Calculated properties

Formula  Symmetry  Theory  E_f [eV/atom]
orthorhombic ScHf6Zr intermetallic  #38  r²SCAN  0.00
orthorhombic sodium technetium chloride (Na3TcCl8)  #21  r2SCAN+rVV10  -1.45
monoclinic V3FePt6 intermetallic  #11  r²SCAN  -0.53
C6H16Cl6HfN2S2  P21/c  r2SCAN+rVV10  -0.55
tetragonal TbCoGa5 intermetallic  #123  r²SCAN  -0.46
trigonal cesium yttrium tin bromide (CsYSnBr6)  #149  r2SCAN+rVV10  -1.68
hexagonal Co2AsTe  #187  r²SCAN  -0.04
tetragonal cesium palladium chloride (Cs3PdCl7)  #127  r2SCAN+rVV10  -1.65
monoclinic thallium actinium protactinium sulfide (Tl2Ac2PaS6)  #12  r2SCAN+rVV10  -1.73
trigonal lithium magnesium tungsten fluoride (LiMgWF6)  #163  r2SCAN+U  -3.06
monoclinic silver mercury chloride (Ag2HgCl6)  #14  r2SCAN+rVV10  -0.64
triclinic C14H11N3O2S  #2  r2SCAN+rVV10  -0.03